Calculated properties

gallium nitride, vacancy-F pair (Va(Ga)–F(i)), charge -1, spin 1/2, about C1 symmetry, nucleus: Ga with 4 N at 1.93 to 1.95 Å, 1.93 Å from the atom with the most spin by PBEsol on HSE06 geometries (remark: the sign means little, as η is near 1) → ⁶⁹Ga quadrupole coupling constant 8.46 MHz
β-Ga2O3 (C2/m), F on O's site next to a vacancy of Ga, charge 0, spin 1, on the Ga site with 4 O at a mean 1.84 Å and the O site with 3 Ga at a mean 1.91 Å, about C1 symmetry, nucleus: Ga with 4 O at 1.83 to 1.86 Å, 6.23 Å from the atom with the most spin by DD-PBE0 on HSE06 geometries → ⁶⁹Ga quadrupole coupling constant -21.5 MHz, Voronoi spin population of the atom -0.005 electrons